- amorphous SiO<sub>2</sub> surface with an OH density of 4.1 nm⁻², reaction O-H* + Ru(EtCp)2 → O-Ru(EtCp)* + EtCpH (Ru(EtCp)2 = bis(ethylcyclopentadienyl)ruthenium) at a full inhibitor layer of pivalic acid (bound by tBuCOOH + OH* → C5H9O2* + H2O; 2.8 per nm²), less one molecule per cell,, 1.45 nm² supercell: optB88-vdW//r2SCAN+rVV10 (remark: not checked against measurements; an unconfirmed saddle; one patch of a glass that a learned potential made; the slab has a lower form) transition-state energy (relative to the separated reactants) 0.69 eV, activation barrier (from the adsorbed state) 1.98 eV
- bare W(110), reaction [C5H14NSi]* + Si2Cl6 → Cl* + [C5H14NSi]Si(SiCl3)Cl2* at a full inhibitor layer of (dimethylamino)trimethylsilane (bound by SiMe3(NMe2) → SiC5H14N* + ½ H2; 2.0 per nm²), 1.48 nm² cell: optB88-vdW//r2SCAN+rVV10 (remark: not checked against measurements; an unconfirmed saddle) transition-state energy (relative to the separated reactants) 0.36 eV, activation barrier (from the adsorbed state) 1.04 eV
- amorphous Al<sub>2</sub>O<sub>3</sub> surface with an OH density of 7.2 nm⁻², reaction O-H* + SiH4 → O-SiH3* + H2, 1.11 nm² supercell: optB88-vdW//r2SCAN+rVV10 (remark: r2SCAN+rVV10 missed its lab check on barriers; a higher saddle may lie on the way; an unconfirmed saddle; one patch of a glass that a learned potential made; other bonds change too; the slab has a lower form) transition-state energy (relative to the separated reactants) 0.34 eV
- bare TiN(100), reaction Ru(EtCp)2 → C14H17Ru* + H* (by C-H scission, on the surface's metal atoms; Ru(EtCp)2 = bis(ethylcyclopentadienyl)ruthenium) at a full inhibitor layer of hexanethiol (bound by HexSH → C6H13S* + ½ H2; 5.6 per nm²), 1.78 nm² cell: r2SCAN+rVV10 (remark: not checked against measurements; from a constrained structure, not a true saddle) transition-state energy (relative to the separated reactants) 6.55 eV, shift of the transition-state energy by the inhibitor (inhibited less uninhibited surface, each at its best site) 6.22 eV
- clean Ru(0001) surface, reaction Ru(cymene)(chd) → Ru(cymene)* + chd* (Ru(cymene)(chd) = (1,3-cyclohexadiene)(p-cymene)ruthenium) at a full inhibitor layer of butanethiol (bound by BuSH → C4H9S* + ½ H2; 5.7 per nm²), 1.57 nm² supercell: r2SCAN+rVV10 (remark: not checked against measurements; a surface atom is drawn up, over an unknown barrier; from a constrained structure, not a true saddle; its electronic state is in doubt) transition-state energy (relative to the separated reactants) 8.15 eV, activation barrier (from the adsorbed state) 8.82 eV, shift of the transition-state energy by the inhibitor (inhibited less uninhibited surface, each at its best site) 10.96 eV
- amorphous TiO<sub>2</sub> surface with an OH density of 4.1 nm⁻², reaction O-H* + MoCl5 → O-MoCl4* + HCl at a full inhibitor layer of butylphosphonic acid (bound by BuPO3H2 + OH* → PC4H10O3* + H2O; 3.4 per nm²), less one molecule per cell,, 1.46 nm² supercell: optB88-vdW//r2SCAN+rVV10 (remark: not checked against measurements; from a constrained structure, not a true saddle; one patch of a glass that a learned potential made; the reference layer relaxed to a lower form) transition-state energy (relative to the separated reactants) 0.56 eV, activation barrier (from the adsorbed state) 1.85 eV, shift of the transition-state energy by the inhibitor (inhibited less uninhibited surface, each at its best site) 1.46 eV
- amorphous HfO<sub>2</sub> surface with an OH density of 6.7 nm⁻², reaction [C6H6N]* + MoO2Cl2 → Cl* + [C6H6N]MoO2Cl at a full inhibitor layer of aniline (bound by aniline + OH* → C6H6N* + H2O; 4.2 per nm²), 1.19 nm² supercell: r2SCAN+rVV10 (remark: not checked against measurements; an unconfirmed saddle; one patch of a glass that a learned potential made) transition-state energy (relative to the separated reactants) 0.21 eV, activation barrier (from the adsorbed state) 0.72 eV
- bare Cu(111), reaction HfCp(NMe2)3 → C11H22HfN3* + H* (by C-H scission; HfCp(NMe2)3 = (cyclopentadienyl)tris(dimethylamido)hafnium) at a full inhibitor layer of butanethiol (bound by BuSH → C4H9S* + ½ H2; 6.1 per nm²), less one molecule per cell,, 1.48 nm² cell: r2SCAN+rVV10 (remark: not checked against measurements; a surface atom is drawn up, over an unknown barrier; an unconfirmed saddle) transition-state energy (relative to the separated reactants) 2.12 eV, activation barrier (from the adsorbed state) 2.89 eV, shift of the transition-state energy by the inhibitor (inhibited less uninhibited surface, each at its best site) 2.76 eV
- amorphous Si3N4 with 4.3 NH2 and 4.3 NH per nm², reaction [C2H2N3]* + Ru(EtCp)2 → EtCp* + [C2H2N3]Ru(EtCp) (Ru(EtCp)2 = bis(ethylcyclopentadienyl)ruthenium) at a full inhibitor layer of 1,2,4-triazole (bound by triazole + NH2* → C2H2N3* + NH3; 3.4 per nm²), less one molecule per cell,, 1.16 nm² cell: r2SCAN+rVV10 (remark: not checked against measurements; from a constrained structure, not a true saddle; its edge-sharing tetrahedra may be unusually reactive; one patch of a glass that a learned potential made; the slab has a lower form) transition-state energy (relative to the separated reactants) 4.58 eV, activation barrier (from the adsorbed state) 5.70 eV
- clean Mo(110) surface, reaction [C4H7O]* + Ru(tmm)(CO)3 → [C4H7O]Ru(tmm)(CO)2* + CO (Ru(tmm)(CO)3 = tricarbonyl(trimethylenemethane)ruthenium) at a full inhibitor layer of butanal (bound by butanal → C4H7O* + ½ H2; 5.9 per nm²), 1.54 nm² supercell: r2SCAN+rVV10 (remark: not checked against measurements; a structure isn't fully relaxed; from a constrained structure, not a true saddle) transition-state energy (relative to the separated reactants) 4.67 eV, activation barrier (from the adsorbed state) 5.15 eV
- bare TiSi<sub>2</sub>(001) in the C54 phase, reaction Ru(chd)(CO)3 → C9H7O3Ru* + H* (by C-H scission; Ru(chd)(CO)3 = tricarbonyl(1,3-cyclohexadiene)ruthenium), 1.57 nm² supercell: RPBE//r2SCAN+rVV10 (remark: r2SCAN+rVV10 missed its lab check on barriers; the slab has a lower form) transition-state energy (relative to the separated reactants) 0.20 eV